First-principles data

Formula  Symmetry  System  Theory  Interatomic distance of the most elongated W-Si neighbor pair at 0% strain in tension [Å]  Interatomic distance of the most elongated W-Si neighbor pair at 1% strain in tension [Å]  Interatomic distance of the most elongated W-Si neighbor pair at 2.5% strain in tension [Å]  Interatomic distance of the most elongated W-Si neighbor pair at 5% strain in tension [Å]  Interatomic distance of the most elongated W-Si neighbor pair at 7.5% strain in tension [Å]  Interatomic distance of the most elongated W-Si neighbor pair at 10% strain in tension [Å]
tungsten disilicide  I4/mmm  C11b phase, under uniaxial tensile stress along [101]  DFT-r2SCAN  2.612  2.635  2.669  2.732  2.797  2.866